Calculated properties

According to r²SCAN, orthorhombic rubidium tin arsenide RbSn3As3 in No. 36 has a theoretical density of 4.87 g cm⁻³, an E_hull (compound itself excluded from the hull) of -55 meV atom⁻¹ and a cohesive energy of 3.05 eV per atom.
According to r²SCAN, Sr2ScNbO6 in I4/m has a formation energy from the elements of -3.42 eV per atom.